{"formula": "monoclinic Tl₃Er₂SbS₆", "sg": "C2/m", "xc": "r2SCAN+rVV10", "hole effective mass at 7 degrees from the direction perpendicular to the ab plane [m₀]": 0.35, "hole effective mass perpendicular to that direction [m₀]": 0.66}
{"formula": "monoclinic Tl₂LaNpS₄", "sg": "P2/m", "xc": "r2SCAN+rVV10", "VB1–VB2 splitting in the spin channel of the VBM [eV]": 0.36}
{"formula": "tetragonal Zr₂MnCoIr₂Al₂", "sg": "P4̄m2", "xc": "r²SCAN", "reflection dip wavelength λ_dip [nm]": 660, "reflectance at the dip [%]": 42}
{"formula": "hexagonal Mn₄CuAlC₂", "sg": "P6̄m2", "xc": "r²SCAN", "Mn 3d electron count per atom (filled states)": 5.6, "centroid of the occupied Mn 3d PDOS (EF = 0) [eV]": -2.83, "Cu 3d electron count per atom (filled states)": 9.7, "centroid of the occupied Cu 3d PDOS (EF = 0) [eV]": -2.93, "Al 3p electron count per atom (filled states)": 2.4, "centroid of the occupied Al 3p PDOS (EF = 0) [eV]": -3.84}
{"formula": "Sc2Pd3Sn2", "sg": "R3m", "xc": "r²SCAN", "avg. Bader vol. (Sc) [Å³]": 11.2, "avg. Bader vol. (Pd) [Å³]": 21.5, "avg. Bader vol. (Sn) [Å³]": 23.7}
{"formula": "monoclinic CaMnCoAs₂", "sg": "Cm", "xc": "r²SCAN", "Ca 3d projected DOS at the Fermi level (states/eV per Ca atom)": 0.13, "Mn 3d projected DOS at the Fermi level (states/eV per Mn atom)": 0.26, "Co 3d projected DOS at the Fermi level (states/eV per Co atom)": 0.50, "As 4s projected DOS at the Fermi level (states/eV per As atom)": 0.007, "As 4p projected DOS at the Fermi level (states/eV per As atom)": 0.29}
{"formula": "tetragonal La₂RhGa₄Sn₂", "sg": "I4/mmm", "xc": "r²SCAN", "volume [Å3/atom]": 22}
{"formula": "triclinic LiV₃O₆(TeO₃)₂", "sg": "P1̄", "xc": "r²SCAN", "E above hull [meV per atom]": 0.0, "cohesion energy [eV per atom]": 5.04, "crystallographic density Dx [g/cc]": 4.39, "E_form (SOC) [eV per atom]": -2.020}
{"formula": "monoclinic PdCu₃Au", "sg": "C2/c", "xc": "r²SCAN", "bulk modulus K [GPa]": 166}
{"formula": "hexagonal Y₂PdSi₃", "sg": "P6/mmm", "xc": "r²SCAN", "interband imaginary permittivity ε″ at 0.5 eV": 25, "interband imaginary permittivity ε″ at 0.75 eV": 14, "interband imaginary permittivity ε″ at 1 eV": 12, "interband imaginary permittivity ε″ at 1.25 eV": 14, "interband imaginary permittivity ε″ at 1.5 eV": 15, "interband imaginary permittivity ε″ at 2 eV": 24}
{"formula": "monoclinic Ni₂PdF₈", "sg": "C2/m", "xc": "r2SCAN+U", "density of states effective mass for electrons [m₀]": 9.7, "CB effective density of states at 300 K [cm^-3]": 7.6e+20, "energy of the next same-spin conduction band above the lowest conduction band [eV]": 0.02, "effective hole mass [m₀]": 9.4, "density-of-states mass md* for holes [m₀]": 10, "NV (300 K) [cm^-3]": 8.4e+20}
{"formula": "orthorhombic NbMnNi", "sg": "Amm2", "xc": "r²SCAN", "volume [Å3/atom]": 14}